{"compound": "La4AsTe3", "space_group": "Cmmm", "method": "r2SCAN+rVV10", "C_abs/V of a small sphere in water (400–700 nm) [μm²/μm³]": 11, "C_abs/V of a small sphere in water (700–1350 nm) [μm²/μm³]": 23}
{"compound": "Nb2MoSb", "space_group": "Ama2", "method": "r2SCAN", "C_abs/V of a small sphere in water (400–700 nm) [μm²/μm³]": 9.2, "C_abs/V of a small sphere in water (700–1350 nm) [μm²/μm³]": 3.2}
{"compound": "Ca3Co4Ga4", "space_group": "I-43m", "method": "r2SCAN", "C_abs/V of a small sphere in water (400–700 nm) [μm²/μm³]": 18, "C_abs/V of a small sphere in water (700–1350 nm) [μm²/μm³]": 5.4}
{"compound": "MgIr8", "space_group": "I4/mmm", "method": "r2SCAN", "C_abs/V of a small sphere in water (400–700 nm) [μm²/μm³]": 8.8, "C_abs/V of a small sphere in water (700–1350 nm) [μm²/μm³]": 2.3}
{"compound": "La3NTeSe", "space_group": "P21/m", "method": "r2SCAN+rVV10", "C_abs/V of a small sphere in water (400–700 nm) [μm²/μm³]": 11, "C_abs/V of a small sphere in water (700–1350 nm) [μm²/μm³]": 17}
{"compound": "Sr3ZnGa", "space_group": "Cmcm", "method": "r2SCAN+rVV10", "C_abs/V of a small sphere in water (400–700 nm) [μm²/μm³]": 36, "C_abs/V of a small sphere in water (700–1350 nm) [μm²/μm³]": 6.7}
{"compound": "HfZr2Pd2", "space_group": "P4/mbm", "method": "r2SCAN", "C_abs/V of a small sphere in water (400–700 nm) [μm²/μm³]": 19, "C_abs/V of a small sphere in water (700–1350 nm) [μm²/μm³]": 4.1}
{"compound": "Cu2ZrTeSeS", "space_group": "C2/m", "method": "r2SCAN", "C_abs/V of a small sphere in water (400–700 nm) [μm²/μm³]": 11, "C_abs/V of a small sphere in water (700–1350 nm) [μm²/μm³]": 1.6}